Simulation summary

RPBE on r²SCAN geometries run on Nb2N (P-31m), Y on Nb's site (remark: not checked against measurements) finished: dissolution energy of Y with elemental bulk Y and Nb as reference states = 0.55 eV